Calculations on SnSe2 (R-3m, #166) with rVV10 (remark: without LO-TO splitting) yield a top zone-centre optical mode of 224 1/cm.
With vdW-DF3-opt2, we obtain for TiRhBi (F-43m) (remark: without LO-TO splitting) a top zone-centre optical mode of 208 1/cm.
With r²SCAN, we obtain for InAl4Sb5 (I-4m2, #119) ((001) biaxial strain, ε∥ = -2.4%, ε⊥ = 0) (remark: without LO-TO splitting) a top zone-centre optical mode of 354 1/cm.
Calculations on TaWS3Te (P3m1, #156) ([1-100] axis strained uniaxially by +2%) with rVV10 (remark: without LO-TO splitting) yield a top zone-centre optical mode of 374 1/cm.
Calculations on Al2NP (P3m1, #156) (at p = 1.5 GPa) with GGA-PBEsol (remark: without LO-TO splitting) yield a top zone-centre optical mode of 730 1/cm.
Calculations on MgHfGa2 (P4/mmm) with GGA-PBEsol (remark: without LO-TO splitting) yield a top zone-centre optical mode of 299 1/cm.
Calculations on Zr2C (P-31m, #162) with PET-OMAD-S (machine-learned potential) (remark: without LO-TO splitting) yield a top zone-centre optical mode of 586 1/cm.
With GGA-PBEsol, we obtain for Cd3ZnS4 (R3m) (remark: without LO-TO splitting) a top zone-centre optical mode of 324 1/cm.